Simulation summary

DFT (r2SCAN) gives In on Zn's site next to Li on Zn's site in zinc-blende ZnSe (F-43m) (charge 0) (remark: such values missed their lab check, which had only other elements) an initial-state Zn 2p core-level binding-energy shift relative to the perfect crystal, averaged over 2 atoms 5.2 Å from the defect center of -0.16 eV, an initial-state Zn 2p core-level binding-energy shift relative to the perfect crystal, averaged over 2 atoms 5.3 Å from the defect center of -0.17 eV, an initial-state ΔBE(Zn 2p) vs. defect-free crystal (single atom at r = 5.9 Å from defect center) of -0.19 eV and an initial-state ΔBE(Zn 2p) vs. defect-free crystal (single atom at r = 6.1 Å from defect center) of 0.17 eV.